DFT results

With HSE06, we obtain for a neutral Mg monovacancy (V$_{\mathrm{Mg}}$) in CsMgAgS$_2$ (Cmme) (30-atom simulation cell, with respect to the elemental phases) (remark: doubtful: it includes the strain energy of another functional's geometry) a defect formation energy of 6.06 eV.
With r2SCAN+SOC, we obtain for a neutral Al monovacancy (V$_{\mathrm{Al}}$) (site 2 of 3) in Ba$_2$MgGa$_3$Al$_4$ (P$\bar{4}$m2) (30-atom simulation cell, with respect to the elemental phases) (remark: doubtful: it includes the strain energy of another functional's geometry) a defect formation energy of 0.90 eV.
Calculations on a neutral Ba vacancy (next to 4 Au and 8 Zn) in Ba2AuZn3 (Fmmm) (36-atom cell, from the pure elements) with HSE06 (remark: doubtful: it includes the strain energy of another functional's geometry) yield a defect formation energy of 2.51 eV.
Calculations on a neutral Ti-on-Sr antisite defect (Ti$_{\mathrm{Sr}}$) in ordered SrZr$_{0.5}$Ti$_{0.5}$O$_3$ (C2/m) (30-atom simulation cell, with respect to the elemental phases) with r2SCAN+rVV10 (remark: doubtful: it includes the strain energy of another functional's geometry) yield a defect formation energy of 3.64 eV.
Calculations on a neutral Se-on-Pb antisite defect (Se$_{\mathrm{Pb}}$) (next to 2 S and 4 Te) in ordered PbS$_{0.2}$Se$_{0.4}$Te$_{0.4}$ (Immm) (30-atom simulation cell, with respect to the elemental phases) with r2SCAN (remark: doubtful: a reported test of magnetic order or of stability may not show what is said of it) yield a defect formation energy of 1.79 eV.
With SevenNet-0 (machine-learned potential), we obtain for a neutral O interstitial (O$_{\mathrm{i}}$) in ordered SnS$_{0.2}$Te$_{0.8}$ (C2/m) (30-atom simulation cell, with respect to the elemental phases) a defect formation energy of -1.43 eV.
Calculations on a neutral Li interstitial (Li$_{\mathrm{i}}$) in La$_2$ZrO$_5$ (Cmcm) (32-atom simulation cell, with respect to the elemental phases) with SevenNet-0+D3(BJ) (machine-learned potential) yield a defect formation energy of -0.89 eV.
With PBEsol, we obtain for a neutral Pd monovacancy (V$_{\mathrm{Pd}}$) in LaPdNiSb$_2$ (P4/nmm) (30-atom simulation cell, with respect to the elemental phases) a defect formation energy of 1.18 eV.
With PBEsol, we obtain for a neutral B interstitial (B$_{\mathrm{i}}$) in LaScNi$_{10}$ (Pmmm) (24-atom simulation cell, with respect to the elemental phases) a defect formation energy of 0.20 eV.
With r2SCAN-L, we obtain for a neutral In monovacancy (V$_{\mathrm{In}}$) (site 5 of 7) in In$_7$N$_6$As (P1) (28-atom simulation cell, with respect to the elemental phases) (remark: doubtful: it includes the strain energy of another functional's geometry) a defect formation energy of 2.77 eV.
Calculations on a neutral Se-on-S antisite defect (Se$_{\mathrm{S}}$) (site 2 of 2) in ordered PbS$_{0.5}$Se$_{0.375}$Te$_{0.125}$ (P$\bar{1}$) (32-atom simulation cell, with respect to the elemental phases) with BEEF-vdW (remark: doubtful: it includes the strain energy of another functional's geometry) yield a defect formation energy of 0.18 eV.
Calculations on a neutral vacancy on the tungsten sublattice in FeLiO8W2 (C2/c, no. 15) (pure-element reservoirs, 48-atom supercell) with HSE06 (remark: not the ground state; doubtful: it includes the strain energy of another functional's geometry) yield a defect formation energy of 18.18 eV.
With PBEsol, we obtain for a neutral Al vacancy in FeAl2B2 (P4/mbm) (40-atom cell, from the pure elements) a defect formation energy of 2.84 eV.
With r2SCAN, we obtain for a neutral Ti vacancy (next to 2 Ag, 7 Al, 3 Cu and 4 Ti) in Ti4AgCu3Al4 (Amm2) (36-atom cell, from the pure elements) a defect formation energy of 2.80 eV.
With r2SCAN+SOC, we obtain for a neutral C interstitial (C$_{\mathrm{i}}$) in Ba$_2$AgCu (P$\bar{1}$) (32-atom simulation cell, with respect to the elemental phases) (remark: doubtful: it includes the strain energy of another functional's geometry) a defect formation energy of 1.31 eV.
With r2SCAN+D3(BJ), we obtain for a neutral Th-on-In antisite in ThPtIn (P-62m) (27-atom cell, from the pure elements) a defect formation energy of 1.65 eV.
With HSE06, we obtain for a neutral P monovacancy (V$_{\mathrm{P}}$) (site 1 of 2) in Sr$_8$AuP$_5$ (I$\bar{4}$) (28-atom simulation cell, with respect to the elemental phases) (remark: doubtful: it includes the strain energy of another functional's geometry) a defect formation energy of 3.30 eV.
Calculations on a neutral I vacancy (3-fold site) in RbNa2AcI6 (R3) (30-atom cell, from the pure elements) with r2SCAN yield a defect formation energy of 4.02 eV.
Calculations on a neutral Hg monovacancy (V$_{\mathrm{Hg}}$) in EuHg (Pm$\bar{3}$m) (mercury-rich, 32 atoms/cell) with r2SCAN yield a defect formation energy of 1.50 eV.
With PBEsol, we obtain for a neutral O interstitial (O$_{\mathrm{i}}$) in La$_3$SbO$_7$ (Cmcm) (44-atom simulation cell, with respect to the elemental phases) a defect formation energy of 0.89 eV.
With r2SCAN, we obtain for a neutral Ge-on-Zn antisite (site 1 of 2) in Zn3GeSb4 (I-42m) (32-atom cell, from the pure elements) a defect formation energy of -0.37 eV.
Calculations on a neutral Y monovacancy (V$_{\mathrm{Y}}$) in YAu$_4$Sn (P4/mmm) (24-atom simulation cell, with respect to the elemental phases) with rMS-RPBEl (remark: doubtful: it includes the strain energy of another functional's geometry) yield a defect formation energy of 4.05 eV.
With PET-OMat-S (machine-learned potential), we obtain for a neutral Sc-on-Al antisite defect (Sc$_{\mathrm{Al}}$) (6-fold site) in Sc$_3$CoAl$_5$ (Amm2) (36-atom simulation cell, with respect to the elemental phases) a defect formation energy of 1.01 eV.
With MACE-MPA-0 (machine-learned potential), we obtain for a neutral O interstitial (O$_{\mathrm{i}}$) in ordered HfSe$_{1.5}$Te$_{0.5}$ (Pm) (24-atom simulation cell, with respect to the elemental phases) (remark: doubtful: it includes the strain energy of another functional's geometry) a defect formation energy of -2.28 eV.